[r2SCAN+U] LiSr₈Cu₃(AsO₄)₇(ClO₄) (space group No. 1): site magnetic moment (max.) = 0.70 Bohr magnetons, magnetisation μ_0M = 0.00 T, lowest energy among non-FM spin configurations, referenced to FM = -9.2 meV per magnetic atom
[r2SCAN] Mn₂VAl (space group No. 225): site magnetic moment (max.) = 3.29 Bohr magnetons, magnetisation μ_0M = 0.88 T, magnitude of the spin polarisation P at the Fermi energy = 12 % [measured: ordered moment 1.5 μB (L21, for Mn, 298 K, neutron powder diffraction), saturation moment per atom 0.455 μB (L2_1)]
[r2SCAN] La2NiOsO6 (space group P21/c): site magnetic moment (max.) = 1.58 Bohr magnetons, magnetisation μ_0M = 0.00 T, lowest energy among non-FM spin configurations, referenced to FM = -45 meV per magnetic atom
[r2SCAN] Ag₂Ru₂O₇ (space group No. 74) (remark: the magnetic order is undecided): site magnetic moment (max.) = 0.96 Bohr magnetons, magnetisation μ_0M = 0.11 T, magnitude of the spin polarisation P at the Fermi energy = 13 %
[r2SCAN] Ta₂Fe₂Ru₃ (space group No. 139): site magnetic moment (max.) = 3.20 Bohr magnetons, magnetisation μ_0M = 0.84 T, magnitude of the spin polarisation P at the Fermi energy = 12 %, lowest energy among non-FM spin configurations, referenced to FM = 15 meV per magnetic atom
[r2SCAN+U] Cu3Ti2Ta2O12 (space group Pn-3): site magnetic moment (max.) = 0.70 Bohr magnetons, magnetisation μ_0M = 0.00 T, lowest energy among non-FM spin configurations, referenced to FM = -4 meV per magnetic atom
[r2SCAN] Ba₄CuNiTi₂O₁₂ (space group No. 12): site magnetic moment (max.) = 0.57 Bohr magnetons, magnetisation μ_0M = 0.00 T, lowest energy among non-FM spin configurations, referenced to FM = -2 meV per magnetic atom
[r2SCAN+U] AgFeO3 (space group Cmcm): site magnetic moment (max.) = 3.73 Bohr magnetons, magnetisation μ_0M = 0.00 T, lowest energy among non-FM spin configurations, referenced to FM = -215.3 meV per magnetic atom
[r2SCAN] Ni5PtZn2 (space group I4/mmm): site magnetic moment (max.) = 0.60 Bohr magnetons, magnetisation μ_0M = 0.35 T, magnitude of the spin polarisation P at the Fermi energy = 55 %, lowest energy among non-FM spin configurations, referenced to FM = 40 meV per magnetic atom
[r2SCAN+U] CoGeTeO₆ (space group No. 102): site magnetic moment (max.) = 2.60 Bohr magnetons, magnetisation μ_0M = 0.00 T, lowest energy among non-FM spin configurations, referenced to FM = -5 meV per magnetic atom
[r2SCAN+U+rVV10] Cu₂Ge₃O₈ (space group No. 12): site magnetic moment (max.) = 0.72 Bohr magnetons, magnetisation μ_0M = 0.00 T, lowest energy among non-FM spin configurations, referenced to FM = -6 meV per magnetic atom
[r2SCAN] YBi₂Mn₃O₁₁ (space group No. 201): site magnetic moment (max.) = 2.42 Bohr magnetons, magnetisation μ_0M = 0.50 T, magnitude of the spin polarisation P at the Fermi energy = 100 %, lowest energy among non-FM spin configurations, referenced to FM = 31 meV per magnetic atom